DFT results

* Cu at the (11-23)[1-100] symmetric tilt grain boundary in hcp Ru, substitutional solute on the Ru site, 1.21 atoms nm⁻²: r2SCAN min. Cu-Ru interatomic distance, d_min 2.63 Å, Bader charge of the Cu solute 0.10 e, dilation normal to the GB plane relative to the clean GB -0.01 Å